Simulation summary

Formula, Symmetry, Functional, Result
Y4GaI5, "C2/m, monoclinic", r2SCAN+rVV10, ΔE_f -1.3 eV atom⁻¹
CeMg2Rh3, "P-3m1, trigonal", r2SCAN meta-GGA, ε_1 at 633 nm 0.05; imaginary part of the dielectric constant at a wavelength of 633 nm 25
K2W(O2)4, "R-3c, rhombohedral", r2SCAN + spin-orbit coupling, valence-band spin splitting 0.00 meV; valence-band spin-splitting constant 0.00 eV Å; spin-orbit-induced spin splitting in the conduction band 0.00 meV; SOC-induced spin-splitting parameter α (conduction band) 0.00 eV Å
Re3S4Cl, "P21/c, monoclinic", HSE06 hybrid DFT, calculated E_gap 2.5 eV
YZrIn6, "P4/mmm, tetragonal", r2SCAN meta-GGA, N_4d(E_F) of Y in states/(eV·Y atom) 0.36; N_4d(E_F) of Zr in states/(eV·Zr atom) 0.64; N_5s(E_F) of In in states/(eV·In atom) 0.095; N_5p(E_F) of In in states/(eV·In atom) 0.18
Na2RaSi2O6, "P21, monoclinic", r2SCAN meta-GGA, formation energy relative to the convex hull 5 meV atom⁻¹; cohesive energy E_c 5.56 eV atom⁻¹; calculated density 4.40 g/cm³; E_form (SOC) -2.829 eV atom⁻¹
Sr2PdSi3, P6/mmm, r2SCAN meta-GGA, ρλ along the worst axis 35.3 ×10⁻¹⁶ Ω m²
Sr2CaCu9, "R-3m, rhombohedral", r2SCAN meta-GGA, ρλ along the worst axis 17.3 ×10⁻¹⁶ Ω m²
La3RuPd2, "P4/mmm, tetragonal", r2SCAN meta-GGA, mean atomic volume 24 A^3/atom
Gd4Si3S12, "R3c, rhombohedral", r2SCAN shifted to the HSE06 gap, n(0) 2.48; clamped-ion dielectric permittivity ε(∞) 6.13; refractive index n (λ = 589 nm) 2.60; birefringence Δn at long wavelengths 0.014; 589 nm birefringence 0.014; Abbe number 15
Ca2Pd6Sb, "C2/m, monoclinic", r2SCAN meta-GGA, average Ca Bader charge 1.42 e; average Pd Bader charge -0.52 e; average Sb Bader charge 0.31 e
HfZr2Au, "P4mm, tetragonal", r2SCAN meta-GGA, 450 nm reflectance 54 %; 550 nm reflectance 63 %; 633 nm reflectance 66 %; 650 nm reflectance 66 %
Y2RhIn, "P4/mmm, tetragonal", r2SCAN meta-GGA, 450 nm reflectance 44 %; 550 nm reflectance 46 %; 633 nm reflectance 47 %; 650 nm reflectance 48 %
Sr2V2OF10, "Cmce, orthorhombic", r2SCAN+U, average QTAIM atomic volume of Sr 16.1 Å³; average QTAIM atomic volume of V 7.0 Å³; average QTAIM atomic volume of O 16.7 Å³; average QTAIM atomic volume of F 14.1 Å³
Ca3Au7Si4, "Imm2, orthorhombic", r2SCAN meta-GGA, ε_1 at 633 nm -1.0; imaginary part of the dielectric constant at a wavelength of 633 nm 21
SrCa(OH)2Cl2, "P3m1, trigonal", r2SCAN meta-GGA, average electron effective mass 0.43 m0
VRhPt2, "Ama2, orthorhombic", r2SCAN meta-GGA, magnetic moment 0.0 μB/atom
Zr3NiIr2ZnIn2, "Amm2, orthorhombic", r2SCAN meta-GGA, minimum Ni–Zn interatomic distance 2.44 Å; minimum Ni–In interatomic distance 2.60 Å; minimum Ir–Zn interatomic distance 2.75 Å; minimum Zr–Ir interatomic distance 2.76 Å
Bi3WO7, "C2, monoclinic", HSE06 hybrid DFT, largest sphere-integrated W moment magnitude 0.36 μB
CsCmGeS4, "P212121, orthorhombic", r2SCAN+rVV10, number of 5p electrons per cesium atom in filled states 6.0; occupied Cs 5p band center relative to the valence band maximum -7.43 eV; Cm 6d electron count per atom (filled states) 1.8; Cm 5f electron count per atom (filled states) 7.1; occupied Cm 5f band center relative to the VBM -2.13 eV; number of 4s electrons per germanium atom in filled states 1.1
TiTeS, "P21/m, monoclinic", r2SCAN+rVV10, ε_1 at 633 nm 2.6; imaginary part of the dielectric constant at a wavelength of 633 nm 9.3
ZrTiSnC, "P-3m1, trigonal", r2SCAN meta-GGA, ΔE_f -0.8 eV atom⁻¹
Zr5Ru6In, "Immm, orthorhombic", r2SCAN meta-GGA, ΔE_f -0.7 eV atom⁻¹
Ca2MgP2, "Cmc21, orthorhombic", r2SCAN meta-GGA, Pugh's ratio B/G 1.51; longitudinal wave speed c_L 6.53 km/s; speed of sound (transverse waves) 3.87 km/s; average sound velocity 4.29 km/s; Θ_D 445 K; minimum lattice contribution to the thermal conductivity 0.97 W m-1 K-1